| formula | case | functional | remark | weight of the assigned motion in the band [%] |
|---|---|---|---|---|
| α-cristobalite SiO2(101) with 4.9 single silanols per nm² | band of the rock of CH2 bonded to C and Zn (mixed with the motion of the slab's own bonds; one mode per cell) at the reacting site after the step O-SiMe3* + ZnEt2 → O-ZnEt* + SiMe3Et (earlier: SiMe3(NMe2) binds at O-H and loses NMe2 as HNMe2), 1.6 nm² cell | r2SCAN+rVV10 | the product may have lower forms; less sure, as it couples to atoms that were held | 46 |
| hydroxylated (-111)-oriented monoclinic ZrO2 surface with 4.5 × 10¹⁴ bridging OH/cm² | band of the Zr-O stretch of O bonded to Hf and Zr (mixed with the antisymmetric Zr-O stretch of O bonded to Hf and three Zr; one mode per cell) at the reacting site before the step O-HfCl3* + H2O → O-HfCl2(OH)* + HCl (earlier: HfCl4 binds at O-H and loses Cl as HCl), 1.3 nm² cell | r2SCAN+rVV10 | less sure, as it couples to atoms that were held | 58 |
| clean (111) surface of iridium | band of the skeletal bend at CH bonded to two C and Pt (mixed with the skeletal bend at Pt bonded to eight C; bend of CH bonded to two C and Pt; one mode per cell) at the reacting site after the step Pt(MeCp)Me3 → C9H15Pt* + H* (Pt(MeCp)Me3 dissociates at a C-H bond of the ring's methyl), 1.0 nm² cell | r2SCAN+rVV10 | the product may have lower forms | 24 |
| otherwise hydrogen-covered (11-20) face of 4H-SiC | band of the bend of SiH bonded to three C (mixed with the motion of the slab's own bonds; skeletal bend at C bonded to four Si; the 3rd highest in wavenumber of 3 such; one mode per cell) at the reacting site after the step SiH4(g) → SiH3* + H* (at two bonded surface atoms (bare Si and bare C)), 1.1 nm² cell | r2SCAN+rVV10 | the product may have lower forms; less sure, as it couples to atoms that were held | 22 |
| clean (110) surface of molybdenum | band of the bend of CH bonded to two C and two Mo (mixed with the C-C stretch of CH bonded to two C and two Mo; the 3rd highest in wavenumber of 7 such; 2 modes per cell) at the reacting site before the step C5H5* + H* → CpH (earlier: CpH dissociates at a bond to H), 1.1 nm² cell | r2SCAN+rVV10 | - | 70 |
| aminated monoclinic HfO2(001) bearing 3.8 μ-NH2 and 3.8 μ-OH per nm² | band of the twist of NH2 bonded to two Hf (one mode per cell) at the reacting site after the step N-H* + MoO2Cl2 → N-MoO2Cl* + HCl, 1.1 nm² cell | r2SCAN+rVV10 | the product may have lower forms | 75 |
| amorphous InGaZnO4 surface with 6.9 OH groups per nm² | band of the bend of OH bonded to Ga and In (mixed with the Si-O stretch of O bonded to Ga and Si; one mode per cell) at the reacting site after the step O-H* + O-SiH3* → (O)2SiH2* + H2 (earlier: SiH3(NiPr2) binds at O-H and loses NiPr2 as HNiPr2), 1.2 nm² cell | r2SCAN+rVV10 | one small patch, and a learned potential made the glass; the product may have lower forms | 48 |
| β-Si3N4(0001) with surface densities of 6.0 nm⁻² for NH2 and 6.0 nm⁻² for NH | band of the rock of NH2 bonded to Si (mixed with the Si-N stretch of NH2 bonded to Si; motion of the slab's own bonds; the higher in wavenumber of 2 such; 5 modes per cell) at the reacting site before the step N-MoF5* + NH3 → N-MoF4(NH2)* + HF (earlier: MoF6 binds at N-H and loses F as HF; one surface proton had also moved), 1.5 nm² cell | r2SCAN+rVV10 | - | 67 |
| bare Rh(111) | band of the skeletal bend at CH bonded to two C and Ru (mixed with the antisymmetric Ru-C stretch of CH bonded to two C and Ru; the lower in wavenumber of 2 such; 2 modes per cell) at the reacting site after the step RuCp2 → Ru(C5H5)* + C5H5*, 1.0 nm² cell | r2SCAN+rVV10 | the product may have lower forms | 75 |
| hydroxylated α-Al2O3(0001) slab bearing 15.3 bridging OH per square nanometer of surface | band of the Si-O stretch of O bonded to two Al and Si (mixed with the skeletal bend at Si bonded to three C and O; one mode per cell) at the reacting site after the step O-H* + SiMe3Cl → O-SiMe3* + HCl, 1.4 nm² cell | r2SCAN+rVV10 | the product may have lower forms | 44 |
| 2×1-reconstructed (100) face of germanium with each row consisting of identically oriented OH–Ge–Ge–H dimers | band of the Ge-O stretch of O bonded to Ge and Hf (mixed with the Hf-O stretch of O bonded to Ge and Hf; one mode per cell) at the reacting site after the step O-H* + HfCl4 → O-HfCl3* + HCl, 1.3 nm² cell | r2SCAN+rVV10 | the product may have lower forms | 57 |
| clean (0001) surface of ruthenium | band of the rock of CH2 bonded to C and two Ru (mixed with the twist of CH2 bonded to C and two Ru; wag of CH2 bonded to C and two Ru; the 2nd highest in wavenumber of 3 such; one mode per cell) at the reacting site after the step Et* → CH2=CH2* + H* (earlier: Et is adsorbed alone), 1.0 nm² cell | r2SCAN+rVV10 | the product may have lower forms | 58 |